{"compound": "Ba3 Bi4 O12", "space_group": "Im-3", "method": "DFT (PBEsol)", "shear modulus G [GPa]": 67, "modulus of elasticity in tension [GPa]": 169}
{"compound": "As1 P1 Sr1 Th1", "space_group": "I4_1md", "method": "r2SCAN meta-GGA", "ion-clamped dielectric constant (r²SCAN)": 11.60}
{"compound": "Ag2 Mg1 Te2", "space_group": "Fdd2", "system": "(100)-oriented surface", "method": "r2SCAN+rVV10", "ionisation energy [eV]": 5.49}
{"compound": "seleninyl fluoride", "space_group": "Pca2_1", "method": "r2SCAN+D4", "ρ [g/cm³]": 3.51, "signed distance to the hull of all other phases (positive above) [meV per atom]": -41}
{"compound": "K1 Te1 Tl1", "space_group": "Pnma", "system": "(210)-oriented surface", "method": "r2SCAN+rVV10", "surface energy γ [J m⁻²]": 0.25}
{"compound": "ZnGeTeO6", "space_group": "P312", "method": "DD-r2SCANH with spin-orbit coupling", "DD-r²SCANH Eg(min. direct) − Eg(fundamental) [eV]": 0.13}
{"compound": "Cu1 Li1 O2", "space_group": "I4/m", "system": "temperature: 300", "method": "r2SCAN+U", "phonon thermal conductivity κph in the direction where it is highest, from the Boltzmann equation with r2SCAN+U at 300 K [W m⁻¹ K⁻¹]": 83.80, "r2SCAN+U BTE mean phonon thermal conductivity at 300 K neglecting phonon-isotope scattering [W m⁻¹ K⁻¹]": 31.46, "four-phonon contribution to the total scattering rate of heat-carrying phonons at 300 K (BTE, r2SCAN+U) [%]": 9.5, "Λ50 (r2SCAN+U phonon BTE, 300 K) [nm]": 54.6, "a-axis lattice thermal conductivity κ_lat at 300 K (r2SCAN+U, phonon BTE) [W m⁻¹ K⁻¹]": 4.53, "lattice thermal conductivity along the b axis at 300 K (BTE, r2SCAN+U) [W m⁻¹ K⁻¹]": 4.53}
{"compound": "Ba3 Rh1", "space_group": "P-31m", "system": "(0001)-oriented surface", "method": "r2SCAN+rVV10", "surface energy γ [J m⁻²]": 0.25}
{"compound": "strontium gallate", "space_group": "P2_1", "system": "(010)-oriented surface", "method": "r2SCAN meta-GGA", "surface energy γ [J m⁻²]": 1.29}
{"compound": "Cr1 Cu3 Ho1 O12 Ti3", "space_group": "R-3", "method": "r2SCAN+U", "enthalpy of formation [eV per atom]": -2.54}
{"compound": "Na2S3", "space_group": "C2/c", "method": "r2SCAN+rVV10", "enthalpy of formation [eV per atom]": -0.81, "lab value": "Na2S3 (phase not stated): formation enthalpy = -103.4 kcal/mol, or -0.8968 eV/atom (298 K)"}
{"compound": "LiInSi", "space_group": "F-43m", "method": "r2SCAN+rVV10", "enthalpy of formation [eV per atom]": -0.20}
{"compound": "Ni1 O3 Pt1", "space_group": "P2_1/c", "method": "HSE06 hybrid DFT", "computed smallest direct gap [eV]": 3.17}
{"compound": "Ta2WMo3", "space_group": "Amm2", "method": "the bands' velocities (r2SCAN, with PBEsol's spin-orbit correction)", "Drude plasma energy at the r2SCAN level, with any correction for the spin-orbit interaction [eV]": 6.33}
{"compound": "Li3 Rh1", "space_group": "Pnma", "method": "HSE06, intrinsic part, bands filled at 300 K", "spin Hall conductivity (HSE06) [ħ/e S/cm]": 129, "HSE06 intrinsic SHC for a spin current polarized along its flow direction [ħ/e S/cm]": 44}
{"compound": "Sr2Ge", "space_group": "Fm-3m", "method": "r2SCAN meta-GGA", "computed smallest direct gap [eV]": 0.56}